With optB88-vdW, we obtain for SrY2Sn9 (space group P4/mmm, No. 123) a density of states within about 0.4 eV of the Fermi level of 0.491 states/eV per atom.
Calculations on the (100) surface of Na2CdTiO4 (space group I-4) (12.7 Å film) with DFT-HSE06 yield an ionization energy of 6.9 eV.
Calculations on the Hf(Nb) defect in beta-niobium subcarbide (1 in every 18 substituted) with DFT-HSE06 yield a density of states within about 0.4 eV of the Fermi level of 0.374 states/eV per atom.
Calculations on δ-Pd2Al3 with EAM (force field) yield a volume of 18 Å³/atom.